With HSE, we obtain for tetragonal Tl2VSCl5 (space group I4mm) (+2% isotropic strain within the (001) plane) a strain along the (001) plane normal of -2.438 %.
Calculations on tetragonal TiAu4 (space group I4/m) (+2% isotropic strain within the (001) plane) with r²SCAN yield a strain along the (001) plane normal of -3.163 %.
Calculations on tetragonal Pd7PbP2 (space group I4/mmm) (+1.2% isotropic strain within the (001) plane) with r²SCAN yield a strain along the (001) plane normal of -1.080 %.
Calculations on Sc5CoGa4 (space group P4/mmm) (-3% biaxial strain in the (001) plane) with GGA-PBEsol yield a strain along the (001) plane normal of 4.862 %.